Computed values

formula; space group; system; method; remark; result
TiRuGe; Ima2; r2SCAN structure, axes c < a < b; r2SCAN; -; "Sharvin conductance per unit area through the (001) plane 0.134 ×10¹⁵ S/m²; Sharvin conductance per unit area through the (100) plane 0.246 ×10¹⁵ S/m²; Sharvin conductance per unit area through the (010) plane 0.100 ×10¹⁵ S/m²; Sharvin conductance per unit area through the (110) plane 0.225 ×10¹⁵ S/m²; Sharvin conductance per unit area through the (101) plane 0.199 ×10¹⁵ S/m²; Sharvin conductance per unit area through the (011) plane 0.134 ×10¹⁵ S/m²"
LuPd2Si2; I4/mmm, No. 139; -; RPBE; not checked against measurements; "Sharvin conductance per unit area through the (001) plane 0.814 ×10¹⁵ S/m²; Sharvin conductance per unit area through the (100) plane 0.568 ×10¹⁵ S/m²; Sharvin conductance per unit area through the (110) plane 0.544 ×10¹⁵ S/m²; Sharvin conductance per unit area through the (101) plane 0.621 ×10¹⁵ S/m²; Sharvin conductance per unit area through the (111) plane 0.569 ×10¹⁵ S/m²; orientation-averaged ballistic conductance per unit area 0.663 ×10¹⁵ S/m²"
Hf2CuSi4; Cmcm, No. 63; crystal structure from r2SCAN, cell edges c, a, b in order of increasing length; HSE06; -; Sharvin conductance per unit area through the (111) plane 0.349 ×10¹⁵ S/m²
Mg2Pb; Pnma, No. 62; relaxed using the r2SCAN functional, b the shortest axis and c the longest; LAK; -; "Sharvin conductance per unit area through the (001) plane 0.253 ×10¹⁵ S/m²; Sharvin conductance per unit area through the (100) plane 0.293 ×10¹⁵ S/m²; Sharvin conductance per unit area through the (010) plane 0.312 ×10¹⁵ S/m²; Sharvin conductance per unit area through the (110) plane 0.320 ×10¹⁵ S/m²; Sharvin conductance per unit area through the (101) plane 0.283 ×10¹⁵ S/m²; Sharvin conductance per unit area through the (011) plane 0.312 ×10¹⁵ S/m²"
L12 ZrPt3; Pm-3m, No. 221; relaxed using the r2SCAN functional; HSE06; -; "Sharvin conductance per unit area through the (001) plane 0.0905 ×10¹⁵ S/m²; Sharvin conductance per unit area through the (110) plane 0.101 ×10¹⁵ S/m²; Sharvin conductance per unit area through the (111) plane 0.105 ×10¹⁵ S/m²"
CaGa2Al2; I4/mmm, No. 139; relaxed using the r2SCAN functional; LAK; -; "Sharvin conductance per unit area through the (001) plane 0.283 ×10¹⁵ S/m²; Sharvin conductance per unit area through the (100) plane 0.450 ×10¹⁵ S/m²; Sharvin conductance per unit area through the (110) plane 0.457 ×10¹⁵ S/m²; Sharvin conductance per unit area through the (101) plane 0.428 ×10¹⁵ S/m²; Sharvin conductance per unit area through the (111) plane 0.447 ×10¹⁵ S/m²"
YNi2Al3; P6/mmm, No. 191; relaxed using the r2SCAN functional; HSE06; -; "Sharvin conductance per unit area through the (0001) plane 0.416 ×10¹⁵ S/m²; Sharvin conductance per unit area through the (10-10) plane 0.367 ×10¹⁵ S/m²; Sharvin conductance per unit area through the (11-20) plane 0.364 ×10¹⁵ S/m²; Sharvin conductance per unit area through the (10-11) plane 0.433 ×10¹⁵ S/m²"
B2 NiAl; Pm-3m, No. 221; relaxed using the r2SCAN functional; PBEsol; -; "Sharvin conductance per unit area through the (001) plane 0.992 ×10¹⁵ S/m²; Sharvin conductance per unit area through the (110) plane 1.03 ×10¹⁵ S/m²; Sharvin conductance per unit area through the (111) plane 1.08 ×10¹⁵ S/m²"
orthorhombic ZrRuP; -; relaxed using the r2SCAN functional, b the shortest axis and c the longest; LAK; -; "Sharvin conductance per unit area through the (001) plane 0.461 ×10¹⁵ S/m²; Sharvin conductance per unit area through the (100) plane 0.387 ×10¹⁵ S/m²; Sharvin conductance per unit area through the (010) plane 0.429 ×10¹⁵ S/m²; Sharvin conductance per unit area through the (110) plane 0.390 ×10¹⁵ S/m²; Sharvin conductance per unit area through the (101) plane 0.442 ×10¹⁵ S/m²; Sharvin conductance per unit area through the (011) plane 0.446 ×10¹⁵ S/m²"
WAlB; Cmcm, No. 63; crystal structure from r2SCAN, cell edges c, a, b in order of increasing length; r2SCAN; -; "Sharvin conductance per unit area through the (001) plane 0.313 ×10¹⁵ S/m²; Sharvin conductance per unit area through the (100) plane 0.442 ×10¹⁵ S/m²; Sharvin conductance per unit area through the (010) plane 0.194 ×10¹⁵ S/m²; Sharvin conductance per unit area through the (110) plane 0.433 ×10¹⁵ S/m²; Sharvin conductance per unit area through the (101) plane 0.380 ×10¹⁵ S/m²; Sharvin conductance per unit area through the (011) plane 0.308 ×10¹⁵ S/m²"
AuTe2I; Pmma, No. 51; structure optimized with r2SCAN, axes chosen so that a > c > b; r2SCAN; "without dispersion, so weakly bound layers or chains may lie too far apart; its Fermi surface is small, so slight doping could change this greatly"; Sharvin conductance per unit area through the (111) plane 0.0382 ×10¹⁵ S/m²
Rh3In2S2 shandite; -; relaxed using the r2SCAN functional; PBEsol; -; "Sharvin conductance per unit area through the (0001) plane 0.379 ×10¹⁵ S/m²; Sharvin conductance per unit area through the (10-10) plane 0.360 ×10¹⁵ S/m²; Sharvin conductance per unit area through the (11-20) plane 0.357 ×10¹⁵ S/m²; Sharvin conductance per unit area through the (10-11) plane 0.383 ×10¹⁵ S/m²"
β-Mn-type Mo3Al2C; -; relaxed using the r2SCAN functional; r2SCAN; -; "Sharvin conductance per unit area through the (001) plane 0.322 ×10¹⁵ S/m²; Sharvin conductance per unit area through the (110) plane 0.308 ×10¹⁵ S/m²; Sharvin conductance per unit area through the (111) plane 0.313 ×10¹⁵ S/m²"
CaNi2As2; I4/mmm, No. 139; relaxed using the r2SCAN functional; HSE06; -; "Sharvin conductance per unit area through the (001) plane 0.688 ×10¹⁵ S/m²; Sharvin conductance per unit area through the (100) plane 0.555 ×10¹⁵ S/m²; Sharvin conductance per unit area through the (110) plane 0.545 ×10¹⁵ S/m²; Sharvin conductance per unit area through the (101) plane 0.587 ×10¹⁵ S/m²; Sharvin conductance per unit area through the (111) plane 0.564 ×10¹⁵ S/m²"
ScNi; Pm-3m, No. 221; -; RPBE; not checked against measurements; "Sharvin conductance per unit area through the (001) plane 0.896 ×10¹⁵ S/m²; Sharvin conductance per unit area through the (110) plane 1.01 ×10¹⁵ S/m²; Sharvin conductance per unit area through the (111) plane 1.06 ×10¹⁵ S/m²; orientation-averaged ballistic conductance per unit area 1.01 ×10¹⁵ S/m²"
Rh2As; Fm-3m; r2SCAN structure; PBEsol; -; "Sharvin conductance per unit area through the (001) plane 0.747 ×10¹⁵ S/m²; Sharvin conductance per unit area through the (110) plane 0.713 ×10¹⁵ S/m²; Sharvin conductance per unit area through the (111) plane 0.725 ×10¹⁵ S/m²"